Computed values

| crystal | space group | case | functional | remark | result |
|---|---|---|---|---|---|
| tetragonal NiAg2W3 | P4/mmm, no. 123 | on the lattice of W3Ir2Ni | LDA | - | density of states within about 0.2 eV of the Fermi level 0.909 states/eV per atom |
| monoclinic ZrAg2Ba2Se4S | Cm, no. 8 | - | BLYP | doubtful: the gap is so narrow that the bands may be inverted | hole mass (harmonic mean over directions) 0.393 m_e |
| Sc3Ni2Cu | P-3m1 | - | r2SCAN | - | bulk modulus 109 GPa |
| Hf3TiSe8 | R-3m | on the lattice of Hf3TiS8 | r2SCAN+D3(BJ) | - | calculated band gap 0.00 eV |
| rhombohedral Au2La3 | R-3c, no. 167 | - | AM05 | doubtful: it includes the strain energy of another functional's geometry | energy of formation -0.49 eV/atom |
| CuMnO2 | P-1 | +2% uniaxial strain along [100], other dimensions held | r2SCAN | - | net moment 0.00 μB/atom |
| cubic In3MnSr | Pm-3m, no. 221 | +2% uniaxial strain along [001] | LDA | - | volume 25.0 Å³/atom |
| hexagonal CuCoLa2Ge2 | P-6m2, no. 187 | - | PET-OMat-S (machine-learned potential) | without LO-TO splitting | top optical phonon 222 cm-1 |
| monoclinic Pt2SnSTe4Se | Cm, no. 8 | - | rVV10 | - | volume 26.5 Å³/atom |
| cubic Cu3AsSe4 | P-43m, no. 215 | -1% uniaxial strain along [001] | PET-OMat-S (machine-learned potential) | - | energy relative to the unstrained cell 0.225 meV/atom; uniaxial stress, positive in tension -0.323 GPa |
| tetragonal Zn4FeZr5 | P4/mmm, no. 123 | - | HSE06 | doubtful: it includes the strain energy of another functional's geometry | energy of formation -0.22 eV/atom |
| tetragonal MnRb2CsO4 | I-42m, no. 121 | at 1 GPa | PET-OMat-S (machine-learned potential) | - | volume 21.9 Å³/atom |
| monoclinic AgPd2Sr2 | C2/c, no. 15 | - | PBEsol+SOC | - | density of states within about 0.2 eV of the Fermi level 0.329 states/eV per atom |
| Cu2CoSiTe4 | I-42m | - | r2SCAN | not the ground state | density of states within about 0.2 eV of the Fermi level 0.212 states/eV per atom; spin polarisation near the Fermi level -67.03 %; largest spin moment on one atom 2.268 μB |
| rhombohedral CdKN3O6 | R3, no. 146 | - | PBEsol | - | elastic constant C33 38.59 GPa; elastic constant C44 17.64 GPa; Poisson's ratio (Hill average) 0.350; longitudinal speed of sound in a polycrystal 3.807 km/s; transverse speed of sound in a polycrystal 1.829 km/s; elastic Debye temperature 255.8 K |
| POFCl2 | P21/c | - | MN12-SX | - | calculated band gap 7.11 eV |
| orthorhombic C2Cl4N3P | Cmcm, no. 63 | -3% uniaxial strain along [001] | HSE06+D3 | doubtful | mean electron mass 3.70 m_e |
| tetragonal InCd2LiSe4 | I-42m, no. 121 | - | evGW@r2SCAN | - | calculated smallest direct gap 2.511 eV |
| In2Se | C2/m | - | PBEsol | - | mean distance from the Se site to its 5 nearest neighbours 2.872 Å |
| orthorhombic FeAl5V2 | Cmmm, no. 65 | - | r2SCAN | - | density of states within about 0.2 eV of the Fermi level 0.288 states/eV per atom; spin polarisation near the Fermi level -78.81 %; largest spin moment on one atom 2.854 μB |
| orthorhombic GaHg2PtGd4 | Pmmm, no. 47 | -2.25% uniaxial strain along [010] | HSE06 | - | net moment 3.66 μB/atom |
| tetragonal YSb2 | P4/nmm, no. 129 | on the lattice of USb2 | HSEsol | - | density of states within about 0.4 eV of the Fermi level 0.547 states/eV per atom |
| rhombohedral GaTlF6 | R-3, no. 148 | - | HSE06 | - | mean electron mass 0.54 m_e |
| orthorhombic Lu3CAs | Cmcm, no. 63 | - | PET-OMat-S (machine-learned potential) | without LO-TO splitting | top optical phonon 488 cm-1 |